Simulation summary

We ran r2SCAN on an In atom (bonded to 6 O at 2.07 to 2.39 Å) in amorphous InGaZnO_x (In/Ga/Zn molar ratio 10/1/1) (defect-free, quenched sample 5) (remark: such values missed their lab check, which had only other elements; a learned potential made the glass) and found that its ¹¹⁵In NMR quadrupolar coupling parameter C_Q is -131 MHz and its asymmetry parameter η of the electric field gradient tensor is 0.42.
We ran HSE06 on r²SCAN geometries on an In atom (bonded to 6 O; 2.85 Å from the defect) at interstitial H (charge +1; as a hydroxyl; nearest metals Zn at 2.4 Å, In at 2.5 Å, Zn at 2.5 Å, In at 2.9 Å and Zn at 3.1 Å) in amorphous In-Zn oxide (In:Zn = 2:1) (remark: such values missed their lab check, which had only other elements; a learned potential made the glass) and found that its ¹¹⁵In NMR quadrupolar coupling parameter C_Q is -190 MHz.
When an In atom (bonded to 5 O; 3.98 Å from the defect) at an O vacancy holding one H (charge +1; as H on metal; the missing O was bonded to 1 In and 3 Zn; nearest metals Zn at 1.9 Å, Zn at 1.9 Å, In at 2.4 Å, Zn at 2.8 Å and In at 3.0 Å) in amorphous In-Zn oxide (In:Zn = 1:2) is calculated with LAK on r²SCAN geometries (remark: such values missed their lab check, which had only other elements; a learned potential made the glass; includes a lasting rearrangement of the glass), the ¹¹⁵In NMR quadrupolar coupling parameter C_Q is 223 MHz.
When an In atom (bonded to 6 O; to 5 O without the defect; 2.70 Å from the defect) at interstitial H (charge -1; as a hydroxyl; nearest metals Zn at 2.6 Å, Zn at 2.7 Å, In at 2.7 Å, Ga at 3.0 Å and Zn at 3.2 Å) in amorphous InGaZnO_x (In/Ga/Zn molar ratio 2/1/2) is calculated with HSE06 on r²SCAN geometries (remark: such values missed their lab check, which had only other elements; a learned potential made the glass; it may ionize in a larger cell; metals trap two of the electrons, and in HSE06 such forms are almost never as stable as charge +1; includes a lasting rearrangement of the glass), the ¹¹⁵In NMR quadrupolar coupling parameter C_Q is -248 MHz.
When an In atom (bonded to 6 O; to 5 O without the defect; 2.86 Å from the defect) at interstitial H (charge -1; as a hydroxyl; nearest metals In at 2.5 Å, In at 2.5 Å, In at 2.6 Å, In at 2.9 Å and In at 2.9 Å) in amorphous InZnO_x (In/Zn = 5/1) is calculated with r2SCAN (remark: such values missed their lab check, which had only other elements; a learned potential made the glass; the structure isn't a minimum in HSE06; it may ionize in a larger cell; metals trap two of the electrons, and in HSE06 such forms are almost never as stable as charge +1; includes a lasting rearrangement of the glass), the ¹¹⁵In NMR quadrupolar coupling parameter C_Q is -171 MHz and the asymmetry parameter η of the electric field gradient tensor is 0.24.
We ran HSE06 on r²SCAN geometries on an In atom (bonded to 5 O; 3.90 Å from the defect) at an O vacancy holding two H (charge +2; as one H on metal and a hydroxyl; the missing O was bonded to 3 In and 1 Zn; nearest metals In at 2.1 Å, In at 2.3 Å, Zn at 2.3 Å, In at 2.6 Å and Ga at 3.3 Å) in amorphous InGaZnO_x (In/Ga/Zn molar ratio 4/1/1) (remark: such values missed their lab check, which had only other elements; a learned potential made the glass) and found that its ¹¹⁵In NMR quadrupolar coupling parameter C_Q is -189 MHz.
We ran LAK on r²SCAN geometries on an In atom (bonded to 5 O; 3.90 Å from the defect) at an O vacancy with one H 2.1 Å away (charge -1; as H on metal; the missing O was bonded to 2 Ga and 1 Zn; the metals nearest to the vacant site are Ga at 1.6 Å, Zn at 1.9 Å, Ga at 1.9 Å, Ga at 2.7 Å and Zn at 3.4 Å) in amorphous In-Ga-Zn oxide (In:Ga:Zn = 2:1:1) (remark: such values missed their lab check, which had only other elements; a learned potential made the glass; it may ionize in a larger cell; metals trap two of the electrons, and in HSE06 such forms are almost never as stable as charge +1) and found that its ¹¹⁵In NMR quadrupolar coupling parameter C_Q is -164 MHz.
We ran HSE06 on r²SCAN geometries on an In atom (bonded to 4 O; to 5 O without the defect; 2.31 Å from the defect) at an O vacancy (charge +2; the missing O was bonded to 3 In and 1 Zn; nearest metals Zn at 2.1 Å, In at 2.3 Å, In at 2.4 Å, In at 2.6 Å and Ga at 3.8 Å) in amorphous InGaZnO_x (In/Ga/Zn molar ratio 3/1/1) (remark: such values missed their lab check, which had only other elements; a learned potential made the glass) and found that its ¹¹⁵In NMR quadrupolar coupling parameter C_Q is -224 MHz.